Calculated properties

initially bare MgO(100) surface at HCl coverage of 2.8 nm⁻², surface unit cell of 1.41 nm² / r2SCAN+rVV10 (remark: a rebuilt layer, which a real surface needn't reach; from a provisional projection) / pre-modification mean ICOHP of the back bonds to Mg that survive, at surface O that becomes bonded to 1 added H: -1.45 eV / final-state average ICOHP of the unbroken back bonds to Mg of surface O atoms having 1 added H neighbours: -1.14 eV